DFT results

β-silicon nitride, interstitial oxygen, net spin 1 μB at charge -1 and 0 μB at charge -2 | HSE06 (remark: one charge is never the lowest (negative U)) | configuration-coordinate difference ΔQ between the q = -1 and q = -2 equilibrium geometries 6.79 amu^½ Å | largest atom displacement on changing charge state, -1/-2 0.86 Å